Calculated properties

Crystal, Case, Theory, Remark, Result
aqueous reaction between Hf(OH)3(OHfF2(OH)) and H3PO4 that yields P(O)(OH)2(OHfF2(OH)) plus Hf(OH)4, "1 M undissociated species in pure water, implicit solvent only", ωB97M-V/SMD//B3LYP-D4, checked against only a few measurements, free-energy change ΔG from reactants to products at 25 °C -11.1 kJ mol⁻¹; electronic energy difference ΔE_el (products minus reactants) 1.8 kJ mol⁻¹
aqueous reaction CH3C(O)OOH + H16Ge10O2 (SMILES [OH][Ge]1([OH])[GeH]2[GeH2][GeH]3[GeH2][GeH]([GeH2]2)[GeH2][GeH]1[GeH2]3) → CH3COOH + H16Ge10O3 (SMILES [OH][Ge]1([OH])[O][GeH]2[GeH2][GeH]3[GeH2][GeH]([GeH2]2)[GeH2][GeH]1[GeH2]3), "1 M undissociated species in pure water, implicit solvent only", PBE0-D3(BJ)/SMD//B3LYP-D4, checked against only a few measurements, free-energy change ΔG from reactants to products at 25 °C -346.5 kJ mol⁻¹
the aqueous reaction H2O + [Si(OH)3(SiH2BH3)]⁻ → Si(OH)4 + [SiH3(BH3)]⁻, "undissociated molecules at 1 mol/L in pure water, no explicit solvent", PBE0-D3(BJ)/SMD//B3LYP-D4, checked against only a few measurements, free-energy change ΔG from reactants to products at 25 °C -107.0 kJ mol⁻¹
CH3C(O)OOH + SiH2(NH2)2 → CH3COOH + SiH(OH)(NH2)2 (in water), "1 M undissociated species in pure water, implicit solvent only", LC-ωPBE-D3(BJ)/SMD//B3LYP-D4, checked against only a few measurements, free-energy change ΔG from reactants to products at 25 °C -451.3 kJ mol⁻¹
aqueous reaction CH3C(O)OOH + H12OSi6 (SMILES O[SiH]1[SiH2][SiH2][SiH2][SiH2][SiH2]1) → CH3COOH + H12O2Si6 (SMILES O[SiH]1O[SiH2][SiH2][SiH2][SiH2][SiH2]1), "1 M undissociated species in pure water, implicit solvent only", DLPNO-CCSD(T)/CBS//B3LYP-D4 plus ωB97M-V/SMD solvation, checked against only a few measurements, free-energy change ΔG from reactants to products at 25 °C -521.8 kJ mol⁻¹
HOCl + SiH(GeH3)3 → HCl + Si(OH)(GeH3)3 (in water), "1 M undissociated species in pure water, implicit solvent only", LC-ωPBE-D3(BJ)/SMD//B3LYP-D4, checked against only a few measurements, free-energy change ΔG from reactants to products at 25 °C -316.2 kJ mol⁻¹
step SiF3(Ge(SiH3)3) + H2O → SiF3(OH) + GeH(SiH3)3 in aqueous medium, "1 M undissociated species in pure water, implicit solvent only", DLPNO-CCSD(T)/CBS//B3LYP-D4 plus ωB97M-V/SMD solvation, checked against only a few measurements, free-energy change ΔG from reactants to products at 25 °C -95.1 kJ mol⁻¹
H2O2 + SiF(OH)2(CH2SiH3) → H2O + SiF(OH)2(OCH2SiH3) (in water), "1 M undissociated species in pure water, implicit solvent only", PBE0-D3(BJ)/SMD//B3LYP-D4, checked against only a few measurements, free-energy change ΔG from reactants to products at 25 °C -292.4 kJ mol⁻¹